Simulation summary

When Ta2NbSbO10 (Pmm2) is calculated with DFT-PBE, the calculated direct gap Eg,dir is 1.683 eV.